First-principles data

| Crystal | System | Theory | Remark | Energy of the transition state relative to the neutral dangling bond alone, H2 in the gas and an electron at the conduction edge of Si [eV] |
|---|---|---|---|---|
| trivalent silicon center bonded to two Si and one O near the interface of (001) silicon with a SiO2 interlayer capped by HfO2 (model 2) | 0.5 Å into the Si from interface 1, the upper (001) face of Si against SiO2, total charge -1, reaction: Si-H + H in a bond of the channel → bare Si + H2 | HISS | one path at one site in one model; the bonds that change differ from those named; an end point may not be fully relaxed; the same calculation in HSE06 missed its lab check | 1.29 |